{"compound": "SiGeN2O", "space_group": "P21", "method": "PBE+D3", "remark": "doubtful: it includes the strain energy of another functional's geometry", "formation energy referenced to the Cmc21 phases of Si2N2O and Ge2N2O [meV atom⁻¹]": 4.723}